{"formula": "CsZrPS5", "sg": "P-1", "xc": "r²SCAN+rVV10", "formation energy [eV per atom]": -1.22}
{"formula": "CsKNpCl6", "sg": "P-31c", "xc": "r²SCAN+U", "formation energy [eV per atom]": -2.21}